HISS predicts that TiZrCSe (space group P-6m2) has a computed band gap of 0.00 eV. WC predicts that VTa (space group Cmmm) has a computed band gap of 0.00 eV. r2SCAN gives Ir4Nb3TaLa2 (space group C222) a mean distance from Nb to its 4 nearest neighbours of 2.585 Å. HSEsol+SOC predicts that CuHf2ZrN (space group P4/mmm) has a computed band gap of 0.00 eV.